MgV2P2O10 in C2/m, Al substituting for V, 1 in 6 by GGA-PBEsol => substitution energy 0.02 eV
Rh2Si2Sm in Fmmm by r²SCAN => calculated band gap Eg 0.00 eV
AlNaO6TaTi in R3 by GGA-PBEsol => bulk elastic modulus 130 GPa
Ag2BeI4 in I-42m by r²SCAN+D4+SOC (remark: doubtful: it includes the strain energy of another functional's geometry) => ΔHf -0.62 eV atom⁻¹